When the gas-phase ligand-exchange reaction AlF3 + SiCl4 → AlClF2 + SiCl3F is calculated with transition-state theory with Eckart tunneling on PBE0-D3(BJ)//ωB97X-D3(BJ) (remark: not checked against measurements), the log10 of the high-pressure-limit rate constant (cm³ molecule⁻¹ s⁻¹) at 100 °C is -15.3, the log10 of the high-pressure-limit rate constant (cm³ molecule⁻¹ s⁻¹) at 200 °C is -15.0, the log10 of the high-pressure-limit rate constant (cm³ molecule⁻¹ s⁻¹) at 300 °C is -14.8 and the log10 of the high-pressure-limit rate constant (cm³ molecule⁻¹ s⁻¹) at 400 °C is -14.7. We ran transition-state theory with Eckart tunneling on PW6B95-D3(BJ)//ωB97X-D3(BJ) on the gas-phase reaction Si(OCH3)3(CH2CH2CH3) + SiH(OSiH3)3 → SiH(OCH3)2(CH2CH2CH3) + Si(OCH3)(OSiH3)3 (second reactant: a molecular model of a hydride; surface modeled: silica) (remark: not checked against measurements) and found that its log10 of the high-pressure-limit rate constant (cm³ molecule⁻¹ s⁻¹) at 100 °C is -28.0, its log10 of the high-pressure-limit rate constant (cm³ molecule⁻¹ s⁻¹) at 200 °C is -25.7, its log10 of the high-pressure-limit rate constant (cm³ molecule⁻¹ s⁻¹) at 300 °C is -24.2 and its log10 of the high-pressure-limit rate constant (cm³ molecule⁻¹ s⁻¹) at 400 °C is -23.1. We ran transition-state theory with Eckart tunneling on PW6B95-D3(BJ)//ωB97X-D3(BJ) on the gas-phase metathesis Ni(C3H5)(C5H5) + SiH2Cl2 → NiH(C5H5) + SiHCl2CH2CHCH2 (remark: not checked against measurements; needs a change of spin, so may be far slower) and found that its log10 of the high-pressure-limit rate constant (cm³ molecule⁻¹ s⁻¹) for the triplet pathway at 100 °C is -25.0, its log10 of the high-pressure-limit rate constant (cm³ molecule⁻¹ s⁻¹) for the triplet pathway at 200 °C is -22.8, its log10 of the high-pressure-limit rate constant (cm³ molecule⁻¹ s⁻¹) for the triplet pathway at 300 °C is -21.4 and its log10 of the high-pressure-limit rate constant (cm³ molecule⁻¹ s⁻¹) for the triplet pathway at 400 °C is -20.4. When gas-phase CH4 activation by RhCl(PF3) through oxidative addition to yield RhH(CH3)Cl(PF3) is calculated with transition-state theory with Eckart tunneling on r2SCAN-D4//ωB97X-D3(BJ) (remark: the same calculation in ωB97M-V missed its lab check on rates; needs a change of spin, so may be far slower; may be far slower at low pressure), the log10 of the singlet-channel high-pressure limiting rate coefficient in cm³ molecule⁻¹ s⁻¹ at 100 °C is -10.4, the log10 of the singlet-channel high-pressure limiting rate coefficient in cm³ molecule⁻¹ s⁻¹ at 200 °C is -10.9, the log10 of the singlet-channel high-pressure limiting rate coefficient in cm³ molecule⁻¹ s⁻¹ at 300 °C is -11.2 and the log10 of the singlet-channel high-pressure limiting rate coefficient in cm³ molecule⁻¹ s⁻¹ at 400 °C is -11.3. When the gas-phase reaction HfI4 + B(OH)(OSiH3)2 → Hf(OB(OSiH3)2)I3 + HI (second reactant: a molecular model of boron's hydroxyl; surface modeled: silica) is calculated with transition-state theory with Eckart tunneling on r2SCAN-D4//ωB97X-D3(BJ) (remark: not checked against measurements; another of the model's groups binds in the highest saddle, which may lie too low), the log10 of the high-pressure-limit rate constant (cm³ molecule⁻¹ s⁻¹) at 100 °C is -16.8, the log10 of the high-pressure-limit rate constant (cm³ molecule⁻¹ s⁻¹) at 200 °C is -16.6, the log10 of the high-pressure-limit rate constant (cm³ molecule⁻¹ s⁻¹) at 300 °C is -16.4 and the log10 of the high-pressure-limit rate constant (cm³ molecule⁻¹ s⁻¹) at 400 °C is -16.2. We ran transition-state theory with Eckart tunneling on ωB97M-V//ωB97X-D3(BJ) on the gas-phase silylation reaction TiI4 + Si2H6 → Ti(SiH3)I3 + SiH3I (remark: not checked against measurements) and found that its log10 of the high-pressure-limit rate constant (cm³ molecule⁻¹ s⁻¹) at 100 °C is -36.0, its log10 of the high-pressure-limit rate constant (cm³ molecule⁻¹ s⁻¹) at 200 °C is -31.4, its log10 of the high-pressure-limit rate constant (cm³ molecule⁻¹ s⁻¹) at 300 °C is -28.4 and its log10 of the high-pressure-limit rate constant (cm³ molecule⁻¹ s⁻¹) at 400 °C is -26.2. We ran transition-state theory with Eckart tunneling on r2SCAN-D4//ωB97X-D3(BJ) on the insertion ZrF4(g) + SiH2(g) → Zr(SiH2F)F3(g) (remark: the same calculation in ωB97M-V missed its lab check on rates; in ωB97M-V at 300 °C it's limited by collisions, so only an upper bound; overstated, as the saddle lies below the reactants; may be far slower at low pressure) and found that its log10 of the high-pressure-limit rate constant (cm³ molecule⁻¹ s⁻¹) at 100 °C is -9.4, its log10 of the high-pressure-limit rate constant (cm³ molecule⁻¹ s⁻¹) at 200 °C is -9.3, its log10 of the high-pressure-limit rate constant (cm³ molecule⁻¹ s⁻¹) at 300 °C is -9.3 and its log10 of the high-pressure-limit rate constant (cm³ molecule⁻¹ s⁻¹) at 400 °C is -9.2. When the gas-phase reaction MoCl5 + SiF(OSiH3)3 → MoCl4F + SiCl(OSiH3)3 (second reactant: a molecular model of a fluoride; surface modeled: silica) is calculated with transition-state theory with Eckart tunneling on ωB97M-V//ωB97X-D3(BJ) (remark: not checked against measurements), the log10 of the high-pressure-limit rate constant (cm³ molecule⁻¹ s⁻¹) at 100 °C is -27.7, the log10 of the high-pressure-limit rate constant (cm³ molecule⁻¹ s⁻¹) at 200 °C is -25.4, the log10 of the high-pressure-limit rate constant (cm³ molecule⁻¹ s⁻¹) at 300 °C is -23.8 and the log10 of the high-pressure-limit rate constant (cm³ molecule⁻¹ s⁻¹) at 400 °C is -22.7. We ran transition-state theory with Eckart tunneling on PW6B95-D3(BJ)//ωB97X-D3(BJ) on the gas-phase abstraction Ru(CH2CHCHCH2)(PhEt) + H → Ru(cyclo[C(CHCH3)CHCHCHCHCH])(CH2CHCHCH2) + H2 (PhEt: ethylbenzene) (remark: not checked against measurements) and found that its log10 of the high-pressure-limit rate constant (cm³ molecule⁻¹ s⁻¹) at 100 °C is -12.3, its log10 of the high-pressure-limit rate constant (cm³ molecule⁻¹ s⁻¹) at 200 °C is -12.0, its log10 of the high-pressure-limit rate constant (cm³ molecule⁻¹ s⁻¹) at 300 °C is -11.7 and its log10 of the high-pressure-limit rate constant (cm³ molecule⁻¹ s⁻¹) at 400 °C is -11.5. We ran transition-state theory with Eckart tunneling on r2SCAN-D4//ωB97X-D3(BJ) on the gas-phase reaction MoCl5 + Si(OH)(CH3)(OSiH3)2 → Mo(OSi(CH3)(OSiH3)2)Cl4 + HCl (second reactant: a molecular model of a silanol beside a methyl; surface modeled: a low-k organosilicate) (remark: not checked against measurements; overstated, as the saddle lies below the reactants) and found that its log10 of the high-pressure-limit rate constant (cm³ molecule⁻¹ s⁻¹) at 100 °C is -15.5, its log10 of the high-pressure-limit rate constant (cm³ molecule⁻¹ s⁻¹) at 200 °C is -15.9, its log10 of the high-pressure-limit rate constant (cm³ molecule⁻¹ s⁻¹) at 300 °C is -16.1 and its log10 of the high-pressure-limit rate constant (cm³ molecule⁻¹ s⁻¹) at 400 °C is -16.2. When the MoO2Br + CH3Br abstraction channel of the gas-phase MoO2Br2 + CH3 reaction is calculated with transition-state theory with Eckart tunneling on PW6B95-D3(BJ)//ωB97X-D3(BJ) (remark: not checked against measurements), the log10 of the high-pressure-limit rate constant (cm³ molecule⁻¹ s⁻¹) at 100 °C is -17.2, the log10 of the high-pressure-limit rate constant (cm³ molecule⁻¹ s⁻¹) at 200 °C is -16.3, the log10 of the high-pressure-limit rate constant (cm³ molecule⁻¹ s⁻¹) at 300 °C is -15.7 and the log10 of the high-pressure-limit rate constant (cm³ molecule⁻¹ s⁻¹) at 400 °C is -15.2. We ran transition-state theory with Eckart tunneling on PBE0-D3(BJ)//ωB97X-D3(BJ) on vapor-phase H2 addition to MoO2F2 producing Mo(OH)2F2 (remark: not checked against measurements; needs a change of spin, so may be far slower; may be far slower at low pressure; a path in another spin may be far faster) and found that its log10 of the singlet-channel high-pressure limiting rate coefficient in cm³ molecule⁻¹ s⁻¹ at 100 °C is -37.2, its log10 of the singlet-channel high-pressure limiting rate coefficient in cm³ molecule⁻¹ s⁻¹ at 200 °C is -32.6, its log10 of the singlet-channel high-pressure limiting rate coefficient in cm³ molecule⁻¹ s⁻¹ at 300 °C is -29.2 and its log10 of the singlet-channel high-pressure limiting rate coefficient in cm³ molecule⁻¹ s⁻¹ at 400 °C is -26.8.